DFT results

DFT (r2SCAN) gives defect chalcopyrite ZnGa2Se4 (space group I-4) a shear modulus μ of 28 GPa and a tensile modulus of 69 GPa.
DFT (r2SCAN) gives TcFe2B (space group I-4) a shear modulus μ of 98 GPa and a tensile modulus of 256 GPa.
r²SCAN+rVV10 gives Th2TeS (space group P63/mmc) a shear modulus μ of 31.9 GPa and a tensile modulus of 86.1 GPa.
DFT (r2SCAN) predicts that the cadmium molybdenum nitride CdMoN2 (space group P63/mmc) has a shear modulus μ of 88 GPa and a tensile modulus of 233 GPa.
r²SCAN+U gives the copper iron scandium oxide CuFeSc2O5 (space group P63/mmc) a shear modulus μ of 54 GPa and a tensile modulus of 146 GPa.
r²SCAN+rVV10 gives ScSr2O3Cl (space group P-421m) a shear modulus μ of 47 GPa and a tensile modulus of 119 GPa.
DFT (r2SCAN) predicts that the hafnium vanadium oxide Hf3V2O8 (space group P2/c) has a shear modulus μ of 75 GPa and a tensile modulus of 196 GPa.
DFT (r2SCAN) gives Co2PdZn2 intermetallic (space group P4/mmm) a shear modulus μ of 64 GPa and a tensile modulus of 168 GPa.
Experiment gives SiO2 (amorphous, fused quartz) a shear modulus of 31 GPa (293 K). Experiment gives SiO2 (amorphous, fused silica) a Young's modulus of 72.4 GPa (298 K). DFT (r2SCAN) gives silica (space group I4/m) a shear modulus μ of 105 GPa and a tensile modulus of 267 GPa.
DFT (r2SCAN) gives the manganese cobalt boride MnCoB (space group Pnma) a shear modulus μ of 129 GPa and a tensile modulus of 319 GPa.
DFT (r2SCAN) predicts that the aluminum tin fluoride AlSnF7 (space group Imma) has a shear modulus μ of 27 GPa and a tensile modulus of 66 GPa.
r²SCAN+U predicts that Li10Fe6VP8O32 (space group P1) has a shear modulus μ of 46 GPa and a tensile modulus of 119 GPa.
DFT (r2SCAN) predicts that the calcium ruthenium hydride Ca2RuH6 (space group Fm-3m) has a shear modulus μ of 45 GPa and a tensile modulus of 108 GPa.
r²SCAN+U predicts that KTiF4 (space group Pnma) has a shear modulus μ of 21 GPa and a tensile modulus of 52 GPa.
DFT (r2SCAN) predicts that K3NaAg4N4O12F4 (space group P1) has a shear modulus μ of 9 GPa and a tensile modulus of 24 GPa.
DFT (r2SCAN) predicts that Mn2BiAs (space group Pnma) has a shear modulus μ of 29 GPa and a tensile modulus of 72 GPa.
DFT-PBEsol gives Ti5CuSn2 intermetallic (space group I4/mcm) a shear modulus μ of 49 GPa and a tensile modulus of 129 GPa.
DFT (r2SCAN) gives calcium carbide (space group R-3m) a shear modulus μ of 33 GPa and a tensile modulus of 87 GPa.
r²SCAN+U+rVV10 gives Mn7OF18 (space group P-1) a shear modulus μ of 6 GPa and a tensile modulus of 16 GPa.
DFT (r2SCAN) predicts that the ruthenium germanide RuGe2 (space group C2/m) has a shear modulus μ of 103 GPa and a tensile modulus of 253 GPa.
r²SCAN+U gives the magnesium titanium oxide MgTi3O6 (space group R-3) a shear modulus μ of 90 GPa and a tensile modulus of 225 GPa.
r²SCAN+U gives CoTcO3 (space group R-3) a shear modulus μ of 69 GPa and a tensile modulus of 185 GPa.
DFT (r2SCAN) predicts that Fe2Sr3B4C4AsP (space group Aea2) has a shear modulus μ of 76 GPa and a tensile modulus of 183 GPa.
DFT (r2SCAN) predicts that Th3Se2S (space group Immm) has a shear modulus μ of 33 GPa and a tensile modulus of 91 GPa.